{"formula": "RuTi", "sg": "Pm-3m", "case": "solute Cu atoms, rich limits set by the pure elements or spontaneous vacancies, ignoring other compounds", "xc": "DFT-r2SCAN", "remark": "this method missed its lab check; may not be converged with the cell's size; this route is in doubt", "equilibrium activation energy of diffusion by Ti vacancies, from its most stable site (Ru-rich) [eV]": 5.16, "equilibrium activation energy of diffusion by Ti vacancies, from its most stable site (Ti-rich) [eV]": 8.76}
{"formula": "titanium diboride", "sg": "P6/mmm", "case": "solute Co atoms, rich limits set by the pure elements or spontaneous vacancies, ignoring other compounds", "xc": "RPBE on r²SCAN geometries", "remark": "the same calculation in r2SCAN missed its lab check; may not be converged with the cell's size; this route is in doubt", "equilibrium activation energy of diffusion by Ti vacancies, from its most stable site (Ti-rich) [eV]": 11.57, "equilibrium activation energy of diffusion by Ti vacancies, from its most stable site (B-rich) [eV]": 6.46}
{"formula": "pentatitanium trisilicide", "sg": "P6_3/mcm", "case": "solute Ag atoms, rich limits set by the pure elements or spontaneous vacancies, ignoring other compounds", "xc": "PBEsol on r²SCAN geometries", "remark": "the same calculation in r2SCAN missed its lab check", "equilibrium activation energy of diffusion by Ti vacancies, from its most stable site (Ti-rich) [eV]": 6.61, "equilibrium activation energy of diffusion by Ti vacancies, from its most stable site (Si-rich) [eV]": 4.19}
{"formula": "TiC", "sg": "Fm-3m", "case": "dissolved Cu, rich limits set by the pure elements or spontaneous vacancies, ignoring other compounds", "xc": "optB86b-vdW on r²SCAN geometries", "remark": "the same calculation in r2SCAN missed its lab check; this route is in doubt", "equilibrium activation energy of diffusion by Ti vacancies, from its most stable site (Ti-rich) [eV]": 10.20, "equilibrium activation energy of diffusion by Ti vacancies, from its most stable site (C-rich) [eV]": 7.61}